DFT results

| crystal | space group | functional | remark | formation energy from the elements [eV per atom] |
|---|---|---|---|---|
| AlRuO3 | Pm-3m, no. 221 | DFT-PBEsol | doubtful | -0.75 |
| Na2NiPbO4 | P2/m, no. 10 | DFT (LDA) | doubtful: it includes the strain energy of another functional's geometry | -1.47 |
| MnFe4Co4Ni | P4mm, no. 99 | PET-OMat-S (machine-learned potential) | - | 0.03 |
| Sc2Sb | P4/nmm | PET-MAD-S 1.6 (machine-learned potential) | - | -0.89 |
| WTi2S2Te4 | P3m1, no. 156 | rev-vdW-DF2 | - | -0.58 |
| Fe4Co3Ni | Pmmm, no. 47 | DFT-PBEsol | - | 0.01 |
| C2H4Sb4 | Cc, no. 9 | r²SCAN+rVV10 | doubtful: it includes the strain energy of another functional's geometry | 0.18 |
| ordered MgS0.5Se0.5 | I4_1/amd, no. 141 | DFT (r2SCAN) | - | -1.56 |
| ordered ZrAs0.25P0.75 | Pm-3m, no. 221 | DFT (r2SCAN) | - | -1.45 |
| CaAu5Si2 | Immm, no. 71 | hybrid DFT (HSE06) | - | -0.29 |
| Pb2SnSiP4 | I-4 | PET-MAD-S 1.6 (machine-learned potential) | - | 0.03 |
| Nb15In | Pm-3m, no. 221 | PET-OMat-S (machine-learned potential) | - | 0.01 |
| AgAuB2S4 | I-4 | DFT-PBEsol | - | -0.21 |
| Sr3Bi2 | R-3c, no. 167 | MACE-MPA-0 (machine-learned potential) | - | -0.81 |
| NbMnPd6 | P4/mmm, no. 123 | MACE-MPA-0 (machine-learned potential) | - | -0.38 |
| MgNiGa | I4mm, no. 107 | DFT-PBEsol | - | -0.29 |